Calculated properties

In₂Ga₆Se₇S in P3m1, -0.5% biaxial strain in the (0001) plane; HSE06+D3(BJ); calculated minimum direct band gap: 1.681 eV; E_strain: 0.454 meV/atom; mean in-plane normal stress in the tension-positive convention: -0.601 GPa
CdMg2S2Se in R3m, at 4 GPa; evGW0@r²SCAN; calculated minimum direct band gap: 3.296 eV
ZnAl₂SnN₄ in I4̄; HISS; calculated minimum direct band gap: 4.051 eV; hole effective mass (harmonic mean over directions): 0.719 mₑ
Cd4SSe3 in Pm, +0.8% biaxial strain in the (001) plane; PBEsol; calculated minimum direct band gap: 0.574 eV
Rb₂AgTlI₄ in P2/m; HSE06; calculated minimum direct band gap: 4.001 eV
Mg2Ga3AlO8 in R3m; HSE06; calculated minimum direct band gap: 4.988 eV
NaAgHgGeSSe3 in P1, -1% biaxial strain in the (010) plane; v2-sregTM; calculated minimum direct band gap: 0.623 eV
Ba₃Al₂MoO₉ in P3̄m1, at 2 GPa; B3LYP+SOC; calculated minimum direct band gap: 3.594 eV